1. MoRu2IrO8 (space group Pm): DFT (PBEsol) (remark: doubtful: the cell isn't fully relaxed) magnetization M 0.0 Bohr magnetons per atom
2. PdPt2Co3O6 (space group C2/m), (010) facet, 4.2-Å-thick slab: DFT (PBEsol) magnetization M 0.3 Bohr magnetons per atom
3. face-centered cubic Co, (001) facet, 8.8-Å-thick slab: DFT (PBE) magnetization M 1.8 Bohr magnetons per atom
4. CoNiTi2O6 (space group R3): r2SCAN+rVV10 (remark: not the ground state) magnetization M 0.5 Bohr magnetons per atom
5. KRb3Ni2O4 (space group Amm2): PBE+U magnetization M 0.4 Bohr magnetons per atom
6. Co2Pd (space group P-3m1): DFT-LDA magnetization M 1.2 Bohr magnetons per atom
7. LaCo2Ni2Zn (space group Ama2): DFT (PBE) magnetization M 0.4 Bohr magnetons per atom
8. Ni, (001) facet, 3.5-Å-thick slab: DFT (PBEsol) magnetization M 0.7 Bohr magnetons per atom
9. Ag, (111)-oriented film, around 7 angstroms thick, outermost silver swapped out for cobalt: WC magnetization M 1.3 Bohr magnetons per atom
10. Fe3CoPdNi (space group Amm2): rev-vdW-DF2 magnetization M 1.7 Bohr magnetons per atom
11. Cu2Sb-type MnAlGe, (100) facet, 7.7-Å-thick slab: rVV10 magnetization M 0.7 Bohr magnetons per atom
12. GdPt3 (space group Pm-3m), (111) facet, 9.4-Å-thick slab: DFT (PBE) magnetization M 1.8 Bohr magnetons per atom
13. Cu3Au-type PtNi3, (111) facet, 8.4-Å-thick slab: r2SCAN meta-GGA magnetization M 0.7 Bohr magnetons per atom
14. LaMnSi (space group P4/nmm), (100) facet, 10.0-Å-thick slab: DFT (PBEsol) magnetization M 0.6 Bohr magnetons per atom
15. CoCu (space group C2/m), (100) facet, 12.3-Å-thick slab: DFT (PBE) magnetization M 0.8 Bohr magnetons per atom
16. Fe2CoNi (space group P4/mmm), (110) facet, 8.1-Å-thick slab: DFT (PBE) magnetization M 2.0 Bohr magnetons per atom
17. VMo3Co4Si4 (space group P-43m): AM05 magnetization M 0.1 Bohr magnetons per atom
18. VNbO4 (space group P21/c), (010) facet, 7.1-Å-thick slab: DFT (PBEsol) magnetization M 0.3 Bohr magnetons per atom
19. V2SnPtS4Se4, freestanding sheet: PW91 magnetization M 0.2 Bohr magnetons per atom
20. FeAl (space group Pm-3m), (110) facet, 8.1-Å-thick slab: DFT (PBE) magnetization M 0.7 Bohr magnetons per atom
21. NiAg (space group Pm-3m), (110) facet, 17.0-Å-thick slab: DFT (PBE) magnetization M 0.2 Bohr magnetons per atom
22. RuCo3Ni2 (space group Pmmm): DFT-LDA magnetization M 0.9 Bohr magnetons per atom
23. RhCo2Ni (space group Pmm2): r2SCAN meta-GGA magnetization M 1.4 Bohr magnetons per atom
24. RuCoGeSi (space group P21), (100) facet, 4.6-Å-thick slab: DFT (PBEsol) magnetization M 0.1 Bohr magnetons per atom
25. FeB (space group Cmcm), (001) facet, 10.3-Å-thick slab: DFT (PBE) magnetization M 0.7 Bohr magnetons per atom
26. FeCo2 (space group Cmcm), (001) surface, 4.1 Å film: vdW-DF-cx magnetization M 2.0 Bohr magnetons per atom
27. CrBr2 (space group C2/m), freestanding sheet, 2L: DFT-LDA (remark: not the ground state) magnetization M 1.3 Bohr magnetons per atom
28. FePt2Ni (space group P4/mmm), (110) facet, 5.8-Å-thick slab: DFT-LDA magnetization M 1.1 Bohr magnetons per atom
29. BeCo (space group Pm-3m), (110) surface, 3.6 Å film: DFT (PBEsol) magnetization M 0.5 Bohr magnetons per atom
30. B20 MnSi, (001) facet, 4.5-Å-thick slab: DFT (PBE) magnetization M 1.1 Bohr magnetons per atom
31. RuCo (space group P-3m1): DFT (PBEsol) magnetization M 0.7 Bohr magnetons per atom
32. MnSb (space group P63/mmc): DFT (PBE) magnetization M 1.5 Bohr magnetons per atom; vs measured: saturation moment per atom = 1.75 μB